DFT results

Pb2STe (space group P4/mmm) was studied in rSCAN, where its formation energy per atom equals -0.50 eV per atom. Within DFT-LDA, TaW2TiSe8 (space group Pmm2) is found to have a computed band gap E_g of 0.00 eV. Cr2O3 (space group R-3c) (+2% biaxial strain in the (10-10) plane) was studied in rigid-ion Morse (force field), where its strain energy equals 9.556 meV per atom and its mean in-plane stress (negative in compression) equals 7.708 GPa. Within GGA-PBE, Al2NP (space group R3m) (ε_[0001] = -2.25%, uniaxial) is found to have a unit-cell parameter a of 3.500 Å, a c-axis lattice parameter of 17.08 Å, a ρ of 2.720 g/cm³, an average nearest-neighbor distance of 2.028 Å, a shortest Al nearest-neighbour distance of 1.891 Å and a distance from Al to its farthest first-shell neighbor of 2.079 Å.